Crystal  System  Theory  Remark  Result
a shorted capacitor of wurtzite Al0.67Sc0.33N (0001) between V-ended VN(111) electrodes  8 cation planes thick, ordered alloy with zigzag chains of the rarer cation, rock-salt VN strained to fit the film, abrupt single-domain model, at the interface that the polarization points toward  r2SCAN+rVV10  not checked against measurements; an electrode reconstructed  distance between the film's outermost cation plane and the first electrode plane 2.48 Å; electrode rumpling (first atomic layer) 0.48 Å; net Bader charge on the half of the electrode adjacent to the interface -0.43 e/nm²; mean N Bader charge (outermost N sites of the film) -2.24 e; signed distance from the film's outermost cation plane to its outermost nitrogen atom (outward positive) -0.37 Å
a shorted capacitor of polar (Pca21) HfO2 (001) between Ti-ended TiN(111) electrodes  8 cation planes thick, rock-salt TiN strained to fit the film, abrupt single-domain model, polarization counted from cubic fluorite, at the interface that the polarization points away from  r2SCAN+rVV10  not checked against measurements  distance between the film's outermost cation plane and the first electrode plane 2.77 Å; electrode rumpling (first atomic layer) 0.16 Å; net Bader charge on the half of the electrode adjacent to the interface 6.33 e/nm²; mean O Bader charge (outermost O sites of the film) -1.40 e; signed distance from the film's outermost cation plane to its outermost oxygen atom (outward positive) 1.67 Å
shorted metal-ferroelectric-metal structure of Pca2_1 Hf0.5Zr0.5O2(001) with Ti-terminated TiN(111) as top and bottom electrodes  8 cation planes thick, ordered alloy, rock-salt TiN strained to fit the film, abrupt single-domain model, polarization counted from cubic fluorite, with 1 O removed for each outermost cation at its top interface, polarized toward the top interface, at the interface that the polarization points away from  r2SCAN+rVV10  not checked against measurements  distance between the film's outermost cation plane and the first electrode plane 2.76 Å; electrode rumpling (first atomic layer) 0.17 Å; net Bader charge on the half of the electrode adjacent to the interface 6.11 e/nm²; mean O Bader charge (outermost O sites of the film) -1.40 e; signed distance from the film's outermost cation plane to its outermost oxygen atom (outward positive) 1.66 Å
a shorted capacitor of wurtzite AlN (0001) between N-ended VN(111) electrodes  8 cation planes thick, rock-salt VN strained to fit the film, abrupt single-domain model, at the interface that the polarization points toward  r2SCAN+rVV10  not checked against measurements; the electrode is strained by up to 5.6%; an electrode reconstructed  distance between the film's outermost cation plane and the first electrode plane 1.81 Å; electrode rumpling (first atomic layer) 0.21 Å; net Bader charge on the half of the electrode adjacent to the interface -7.84 e/nm²; mean N Bader charge (outermost N sites of the film) -2.34 e; signed distance from the film's outermost cation plane to its outermost nitrogen atom (outward positive) -0.54 Å
MFM capacitor at V = 0 (film: Pca21 Hf0.5Zr0.5O2 (111), both electrodes: Co (0001))  6 cation planes thick, ordered alloy, hcp Co strained to fit the film, abrupt single-domain model, polarization counted from cubic fluorite, at the interface that the polarization points toward  r2SCAN+rVV10  not checked against measurements  distance between the film's outermost cation plane and the first electrode plane 2.68 Å; electrode rumpling (first atomic layer) 0.41 Å; net Bader charge on the half of the electrode adjacent to the interface -0.30 e/nm²; mean magnetic moment in the electrode's first plane 1.77 μB; mean O Bader charge (outermost O sites of the film) -1.31 e; signed distance from the film's outermost cation plane to its outermost oxygen atom (outward positive) 0.93 Å
a shorted capacitor of wurtzite Ga0.67Sc0.33N (0001) between Ta-ended TaN(111) electrodes  8 cation planes thick, ordered alloy with zigzag chains of the rarer cation, rock-salt TaN strained to fit the film, single domain, at the interface that the polarization points toward  r2SCAN+rVV10  not checked against measurements; the electrode is strained by up to 6.5%; an interface reacted; the film reconstructed here  distance between the film's outermost cation plane and the first electrode plane 2.70 Å; electrode rumpling (first atomic layer) 0.31 Å; net Bader charge on the half of the electrode adjacent to the interface 12.70 e/nm²; mean N Bader charge (outermost N sites of the film) -1.68 e; signed distance from the film's outermost cation plane to its outermost nitrogen atom (outward positive) 1.69 Å
short-circuited IrAl(110)/HfO2(001)/IrAl(110) capacitor with a ferroelectric Pca2_1 film  8 cation planes thick, CsCl-type IrAl strained to fit the film, abrupt single-domain model, polarization counted from cubic fluorite, at the interface that the polarization points away from  r2SCAN+rVV10  not checked against measurements  distance between the film's outermost cation plane and the first electrode plane 2.74 Å; electrode rumpling (first atomic layer) 0.44 Å; net Bader charge on the half of the electrode adjacent to the interface 3.62 e/nm²; mean O Bader charge (outermost O sites of the film) -1.38 e; signed distance from the film's outermost cation plane to its outermost oxygen atom (outward positive) 1.43 Å
MFM capacitor at V = 0 (film: Pca21 ZrO2 (001), both electrodes: Ta (110))  8 cation planes thick, bcc Ta strained to fit the film, abrupt single-domain model, polarization counted from cubic fluorite, at the interface that the polarization points toward  r2SCAN+rVV10  not checked against measurements  distance between the film's outermost cation plane and the first electrode plane 2.66 Å; electrode rumpling (first atomic layer) 0.67 Å; net Bader charge on the half of the electrode adjacent to the interface 0.93 e/nm²; mean O Bader charge (outermost O sites of the film) -1.34 e; signed distance from the film's outermost cation plane to its outermost oxygen atom (outward positive) 1.24 Å
Ag(111)/w-GaN(0001)/Ag(111) capacitor in short circuit  8 cation planes thick, fcc Ag strained to fit the film, abrupt single-domain model, at the interface that the polarization points toward  r2SCAN+rVV10  not checked against measurements  distance between the film's outermost cation plane and the first electrode plane 2.41 Å; electrode rumpling (first atomic layer) 0.15 Å; net Bader charge on the half of the electrode adjacent to the interface -1.69 e/nm²; mean N Bader charge (outermost N sites of the film) -1.57 e; signed distance from the film's outermost cation plane to its outermost nitrogen atom (outward positive) -0.67 Å
a shorted capacitor of tetragonal (P4mm) KNbO3 (001) between Ir-ended IrAl(001) electrodes  17 cation planes thick, ending in NbO2, CsCl-type IrAl strained to fit the film, abrupt single-domain model, at the interface that the polarization points toward  r2SCAN+rVV10  not checked against measurements; the electrode is strained by up to 6.1%  distance between the film's outermost cation plane and the first electrode plane 1.99 Å; electrode rumpling (first atomic layer) 0.00 Å; net Bader charge on the half of the electrode adjacent to the interface -0.22 e/nm²; mean O Bader charge (outermost O sites of the film) -1.15 e; signed distance from the film's outermost cation plane to its outermost oxygen atom (outward positive) -0.11 Å
a shorted capacitor of polar (Pca21) Hf0.5Zr0.5O2 (001) between Mo(110) electrodes  8 cation planes thick, ordered alloy, at -1% biaxial strain, bcc Mo strained to fit the film, abrupt single-domain model, polarization counted from cubic fluorite, at the interface that the polarization points toward  r2SCAN+rVV10  not checked against measurements  distance between the film's outermost cation plane and the first electrode plane 2.60 Å; electrode rumpling (first atomic layer) 0.35 Å; net Bader charge on the half of the electrode adjacent to the interface -0.21 e/nm²; mean O Bader charge (outermost O sites of the film) -1.26 e; signed distance from the film's outermost cation plane to its outermost oxygen atom (outward positive) 0.90 Å
Al(111)/w-AlN(0001)/Al(111) capacitor in short circuit  6 cation planes thick, fcc Al strained to fit the film, abrupt single-domain model, at the interface that the polarization points toward  r2SCAN+rVV10  not checked against measurements; an electrode reconstructed  distance between the film's outermost cation plane and the first electrode plane 2.59 Å; electrode rumpling (first atomic layer) 0.16 Å; net Bader charge on the half of the electrode adjacent to the interface -3.35 e/nm²; mean N Bader charge (outermost N sites of the film) -2.41 e; signed distance from the film's outermost cation plane to its outermost nitrogen atom (outward positive) -0.59 Å
wurtzite Al0.75Sc0.25N(0001) capacitor with Hf(0001) electrodes under short-circuit boundary conditions  8 cation planes thick, ordered alloy with zigzag chains of the rarer cation, hcp Hf strained to fit the film, single domain, at the interface that the polarization points away from  r2SCAN+rVV10  not checked against measurements; an interface reacted  distance between the film's outermost cation plane and the first electrode plane 2.28 Å; electrode rumpling (first atomic layer) 0.05 Å; net Bader charge on the half of the electrode adjacent to the interface 16.88 e/nm²; mean N Bader charge (outermost N sites of the film) -2.09 e; signed distance from the film's outermost cation plane to its outermost nitrogen atom (outward positive) 3.56 Å
Pt(111)/w-Al0.67Sc0.33N(0001)/Pt(111) capacitor in short circuit  8 cation planes thick, ordered alloy with zigzag chains of the rarer cation, fcc Pt strained to fit the film, abrupt single-domain model, with 1/3 H added for each outermost cation at its top interface, polarized toward the top interface, at the interface that the polarization points toward  r2SCAN+rVV10  not checked against measurements  distance between the film's outermost cation plane and the first electrode plane 2.48 Å; electrode rumpling (first atomic layer) 0.10 Å; net Bader charge on the half of the electrode adjacent to the interface -4.87 e/nm²; mean H Bader charge (outermost H sites of the film) -0.08 e; mean N Bader charge (outermost N sites of the film) -2.19 e; signed distance from the film's outermost cation plane to its outermost hydrogen atom (outward positive) 1.79 Å
short-circuited thin-film capacitor of (001)-oriented P4mm PbTiO3 contacted by the SrO planes of two SrRuO3(001) electrodes  17 cation planes thick, ending in TiO2, cubic perovskite SrRuO3 strained to fit the film, abrupt single-domain model, with Zr in place of all the outermost cations at its top interface, polarized away from the top interface, at the interface that the polarization points away from  r2SCAN+rVV10  not checked against measurements  distance between the film's outermost cation plane and the first electrode plane 2.36 Å; electrode rumpling (first atomic layer) 0.27 Å; net Bader charge on the half of the electrode adjacent to the interface 2.75 e/nm²; mean O Bader charge (outermost O sites of the film) -1.35 e; signed distance from the film's outermost cation plane to its outermost oxygen atom (outward positive) 0.50 Å
Pt(001)/w-AlN(0001)/Pt(001) capacitor in short circuit  8 cation planes thick, fcc Pt strained to fit the film, abrupt single-domain model, at the interface that the polarization points away from  r2SCAN+rVV10  not checked against measurements  distance between the film's outermost cation plane and the first electrode plane 2.58 Å; electrode rumpling (first atomic layer) 0.40 Å; net Bader charge on the half of the electrode adjacent to the interface 1.23 e/nm²; mean N Bader charge (outermost N sites of the film) -1.95 e; signed distance from the film's outermost cation plane to its outermost nitrogen atom (outward positive) 0.56 Å
a shorted capacitor of polar (Pca21) Hf0.5Zr0.5O2 (111) between Ru(0001) electrodes  6 cation planes thick, ordered alloy, hcp Ru strained to fit the film, abrupt single-domain model, polarization counted from cubic fluorite, with Nb in place of all the outermost cations and 1/2 O added for each outermost cation at its top interface, polarized toward the top interface, at the interface that the polarization points toward  r2SCAN+rVV10  not checked against measurements; the film became distorted at an interface; the film reconstructed here  distance between the film's outermost cation plane and the first electrode plane 2.81 Å; electrode rumpling (first atomic layer) 0.17 Å; net Bader charge on the half of the electrode adjacent to the interface 1.48 e/nm²; mean O Bader charge (outermost O sites of the film) -1.15 e; signed distance from the film's outermost cation plane to its outermost oxygen atom (outward positive) 0.96 Å
shorted metal-ferroelectric-metal structure of Pca2_1 HfO2(001) with C-terminated TaC(111) as top and bottom electrodes  8 cation planes thick, rock-salt TaC strained to fit the film, single domain, polarization counted from cubic fluorite, at the interface that the polarization points toward  r2SCAN+rVV10  not checked against measurements; an electrode reconstructed; an interface reacted; the film reconstructed here  distance between the film's outermost cation plane and the first electrode plane 1.90 Å; electrode rumpling (first atomic layer) 0.38 Å; net Bader charge on the half of the electrode adjacent to the interface -2.40 e/nm²; mean O Bader charge (outermost O sites of the film) -1.25 e; signed distance from the film's outermost cation plane to its outermost oxygen atom (outward positive) 0.74 Å
MFM capacitor at V = 0 (film: Pca21 Hf0.5Zr0.5O2 (001), both electrodes: W (110))  8 cation planes thick, ordered alloy, bcc W strained to fit the film, abrupt single-domain model, polarization counted from cubic fluorite, with Y in place of all the outermost cations and 1/2 O removed for each outermost cation at its top interface, polarized toward the top interface, at the interface that the polarization points away from  r2SCAN+rVV10  not checked against measurements  distance between the film's outermost cation plane and the first electrode plane 2.77 Å; electrode rumpling (first atomic layer) 0.23 Å; net Bader charge on the half of the electrode adjacent to the interface 3.13 e/nm²; mean O Bader charge (outermost O sites of the film) -1.26 e; signed distance from the film's outermost cation plane to its outermost oxygen atom (outward positive) 1.46 Å
a shorted capacitor of tetragonal (P4mm) PbZr0.5Ti0.5O3 (001) between NiO2-ended LaNiO3(001) electrodes  17 cation planes thick, ending in PbO, ordered alloy, cubic perovskite LaNiO3 strained to fit the film, abrupt single-domain model, at the interface that the polarization points away from  r2SCAN+rVV10  not checked against measurements; the electrode is strained by up to 5.1%  distance between the film's outermost cation plane and the first electrode plane 2.24 Å; electrode rumpling (first atomic layer) 0.21 Å; net Bader charge on the half of the electrode adjacent to the interface -0.68 e/nm²; mean O Bader charge (outermost O sites of the film) -1.03 e; signed distance from the film's outermost cation plane to its outermost oxygen atom (outward positive) 0.35 Å
short-circuited Al(001)/BaTiO3(001)/Al(001) capacitor with a tetragonal P4mm film  16 cation planes thick, ending in TiO2 below and BaO above, fcc Al strained to fit the film, abrupt single-domain model, polarized toward the top interface, polarity named as it started, at the interface that the polarization points toward  r2SCAN+rVV10  not checked against measurements; the film lost most of its polarization as it relaxed; an electrode reconstructed  distance between the film's outermost cation plane and the first electrode plane 2.81 Å; electrode rumpling (first atomic layer) 1.01 Å; net Bader charge on the half of the electrode adjacent to the interface 3.24 e/nm²; mean O Bader charge (outermost O sites of the film) -1.58 e; signed distance from the film's outermost cation plane to its outermost oxygen atom (outward positive) 0.53 Å
polar o-phase (Pca21) HfO2 (001) layer between two grounded Ni-terminated NiSi2 (001) contacts  8 cation planes thick, fluorite-type NiSi2 strained to fit the film, abrupt single-domain model, polarization counted from cubic fluorite, at the interface that the polarization points away from  r2SCAN+rVV10  not checked against measurements; the electrode is strained by up to 6.7%  distance between the film's outermost cation plane and the first electrode plane 2.84 Å; electrode rumpling (first atomic layer) 0.00 Å; net Bader charge on the half of the electrode adjacent to the interface 1.97 e/nm²; mean O Bader charge (outermost O sites of the film) -1.23 e; signed distance from the film's outermost cation plane to its outermost oxygen atom (outward positive) 1.20 Å
shorted capacitor of wurtzite Al0.67Sc0.33N (0001) on Pt(111) and under Ti-ended TiN(111)  8 cation planes thick, ordered alloy with zigzag chains of the rarer cation, fcc Pt and rock-salt TiN strained to fit the film, abrupt single-domain model, polarized toward the top interface, at the interface that the polarization points toward  r2SCAN+rVV10  not checked against measurements; the top electrode is strained by up to 5.6%  distance between the film's outermost cation plane and the first electrode plane 2.60 Å; electrode rumpling (first atomic layer) 0.23 Å; net Bader charge on the half of the electrode adjacent to the interface 0.14 e/nm²; mean N Bader charge (outermost N sites of the film) -2.23 e; signed distance from the film's outermost cation plane to its outermost nitrogen atom (outward positive) -0.48 Å
short-circuited metal-ferroelectric-metal stack of orthorhombic Pca2_1 Hf0.5Zr0.5O2(001) with NiO2-terminated LaNiO3(001) on both sides  8 cation planes thick, ordered alloy, cubic perovskite LaNiO3 strained to fit the film, abrupt single-domain model, polarization counted from cubic fluorite, at the interface that the polarization points toward  r2SCAN+rVV10  not checked against measurements; the electrode is strained by up to 6.2%; an electrode reconstructed  distance between the film's outermost cation plane and the first electrode plane 1.84 Å; electrode rumpling (first atomic layer) 0.71 Å; net Bader charge on the half of the electrode adjacent to the interface -3.89 e/nm²; mean O Bader charge (outermost O sites of the film) -1.15 e; signed distance from the film's outermost cation plane to its outermost oxygen atom (outward positive) 0.14 Å
a shorted capacitor of tetragonal (P4mm) KNbO3 (001) between Ni-ended NiAl(001) electrodes  17 cation planes thick, ending in KO, CsCl-type NiAl strained to fit the film, abrupt single-domain model, at the interface that the polarization points away from  r2SCAN+rVV10  not checked against measurements  distance between the film's outermost cation plane and the first electrode plane 2.33 Å; electrode rumpling (first atomic layer) 0.34 Å; net Bader charge on the half of the electrode adjacent to the interface 2.08 e/nm²; mean O Bader charge (outermost O sites of the film) -1.16 e; signed distance from the film's outermost cation plane to its outermost oxygen atom (outward positive) 0.34 Å
ferroelectric orthorhombic (Pca2_1) HfO2(111) sandwiched between short-circuited Rh(111) electrodes  6 cation planes thick, fcc Rh strained to fit the film, abrupt single-domain model, polarization counted from cubic fluorite, at the interface that the polarization points away from  r2SCAN+rVV10  not checked against measurements  distance between the film's outermost cation plane and the first electrode plane 2.89 Å; electrode rumpling (first atomic layer) 0.12 Å; net Bader charge on the half of the electrode adjacent to the interface 0.91 e/nm²; mean O Bader charge (outermost O sites of the film) -1.22 e; signed distance from the film's outermost cation plane to its outermost oxygen atom (outward positive) 0.99 Å
short-circuited Fe(001)/BaTiO3(001)/Fe(001) capacitor with a tetragonal P4mm film  17 cation planes thick, ending in BaO, bcc Fe strained to fit the film, abrupt single-domain model, at the interface that the polarization points toward  r2SCAN+rVV10  not checked against measurements  distance between the film's outermost cation plane and the first electrode plane 2.47 Å; electrode rumpling (first atomic layer) 0.52 Å; net Bader charge on the half of the electrode adjacent to the interface 0.93 e/nm²; mean magnetic moment in the electrode's first plane 2.96 μB; mean O Bader charge (outermost O sites of the film) -1.33 e; signed distance from the film's outermost cation plane to its outermost oxygen atom (outward positive) 0.20 Å
a shorted capacitor of wurtzite Al0.75Sc0.25N (0001) between Mo(110) electrodes  8 cation planes thick, ordered alloy with zigzag chains of the rarer cation, bcc Mo strained to fit the film, abrupt single-domain model, at the interface that the polarization points away from  r2SCAN+rVV10  not checked against measurements; the electrode is strained by up to 6.3%  distance between the film's outermost cation plane and the first electrode plane 2.62 Å; electrode rumpling (first atomic layer) 0.53 Å; net Bader charge on the half of the electrode adjacent to the interface 3.67 e/nm²; mean N Bader charge (outermost N sites of the film) -2.04 e; signed distance from the film's outermost cation plane to its outermost nitrogen atom (outward positive) 0.77 Å
wurtzite AlN(0001) capacitor with shorted NiAl(110) electrodes  8 cation planes thick, CsCl-type NiAl strained to fit the film, abrupt single-domain model, at the interface that the polarization points away from  r2SCAN+rVV10  not checked against measurements; the electrode is strained by up to 6.0%  distance between the film's outermost cation plane and the first electrode plane 2.62 Å; electrode rumpling (first atomic layer) 0.54 Å; net Bader charge on the half of the electrode adjacent to the interface 5.96 e/nm²; mean N Bader charge (outermost N sites of the film) -2.30 e; signed distance from the film's outermost cation plane to its outermost nitrogen atom (outward positive) 0.63 Å
MFM capacitor at V = 0 (film: Pca21 Hf0.5Zr0.5O2 (001), both electrodes: Pd (111))  8 cation planes thick, ordered alloy, fcc Pd strained to fit the film, abrupt single-domain model, polarization counted from cubic fluorite, at the interface that the polarization points toward  r2SCAN+rVV10  not checked against measurements; the electrode is strained by up to 5.4%  distance between the film's outermost cation plane and the first electrode plane 2.40 Å; electrode rumpling (first atomic layer) 0.06 Å; net Bader charge on the half of the electrode adjacent to the interface -2.28 e/nm²; mean O Bader charge (outermost O sites of the film) -1.22 e; signed distance from the film's outermost cation plane to its outermost oxygen atom (outward positive) 0.25 Å
capacitor at V = 0 (film: wurtzite Al0.67Sc0.33N (0001), both electrodes: TiN (111) with Ti termination)  8 cation planes thick, ordered alloy with zigzag chains of the rarer cation, at -2% biaxial strain, rock-salt TiN strained to fit the film, abrupt single-domain model, at the interface that the polarization points away from  r2SCAN+rVV10  not checked against measurements; the electrode is strained by up to 7.5%  distance between the film's outermost cation plane and the first electrode plane 2.50 Å; electrode rumpling (first atomic layer) 0.07 Å; net Bader charge on the half of the electrode adjacent to the interface 6.36 e/nm²; mean N Bader charge (outermost N sites of the film) -2.18 e; signed distance from the film's outermost cation plane to its outermost nitrogen atom (outward positive) 0.88 Å
a shorted capacitor of tetragonal (P4mm) BaTiO3 (001) between SrO-ended SrRuO3(001) electrodes  17 cation planes thick, ending in TiO2, cubic perovskite SrRuO3 strained to fit the film, abrupt single-domain model, at the interface that the polarization points away from  r2SCAN+rVV10  not checked against measurements  distance between the film's outermost cation plane and the first electrode plane 1.95 Å; electrode rumpling (first atomic layer) 0.06 Å; net Bader charge on the half of the electrode adjacent to the interface 1.61 e/nm²; mean O Bader charge (outermost O sites of the film) -1.31 e; signed distance from the film's outermost cation plane to its outermost oxygen atom (outward positive) 0.10 Å